DFT results

Within PBEsol, M-NbGdO$_{4}$(010) surface (16.5 Å film) is found to have a largest local magnetic moment (spin contribution) of 6.873 Bohr magnetons.
CrScNa$_{2}$Se$_{4}$ (P2/m, #10) was studied in LDA, where its largest local magnetic moment (spin contribution) equals 2.992 Bohr magnetons.
CoAgF$_{4}$ (Cmmm, #65) was studied in r2SCAN+rVV10 (remark: not the ground state), where its largest local magnetic moment (spin contribution) equals 3.105 Bohr magnetons.
Within PBEsol+SOC, MnFrCl$_{3}$ (P6$_{3}$/mmc, #194) is found to have a largest local magnetic moment (spin contribution) of 4.415 Bohr magnetons and a max. abs. orbital moment on a single atom of 0.003 Bohr magnetons.
A film with its surfaces parallel to the (100) planes of NiRb$_{3}$O$_{2}$ (about 9 Å thick, with K for the outermost Rb) was studied in HISS, where its largest local magnetic moment (spin contribution) equals 0.935 Bohr magnetons.
Within BEEF-vdW, V$_{3}$Ti$_{5}$O$_{16}$ (P1, #1) is found to have a largest local magnetic moment (spin contribution) of 0.981 Bohr magnetons.
ZnNi$_{4}$O$_{5}$(100) surface (C2/m, #12) (8.5 Å film) was studied in HSE06 (remark: not the ground state), where its largest local magnetic moment (spin contribution) equals 1.503 Bohr magnetons.
A neutral cadmium vacancy (site 3 of 8) in Cd$_{8}$S$_{4}$SeTe$_{3}$ (P1, #1) (32-atom cell) was studied in LDA, where its largest local magnetic moment (spin contribution) equals 0.001 Bohr magnetons.
Within HSE06, the (010) surface of KMnF4 (P21/c) (11.5 Å film) is found to have a largest local magnetic moment (spin contribution) of 3.441 Bohr magnetons.
The (10-10) surface of Fe6Co5Ni (P-3m1) (3.4 Å film) was studied in PBEsol+SOC, where its largest local magnetic moment (spin contribution) equals 2.903 Bohr magnetons and its max. abs. orbital moment on a single atom equals 0.079 Bohr magnetons.
CeBr$_{3}$ (P6$_{3}$/m, #176) was studied in HISS, where its largest local magnetic moment (spin contribution) equals 0.989 Bohr magnetons.
VCsS$_{2}$O$_{8}$ (P$\bar{3}$, #147) was studied in EV93, where its largest local magnetic moment (spin contribution) equals 1.877 Bohr magnetons.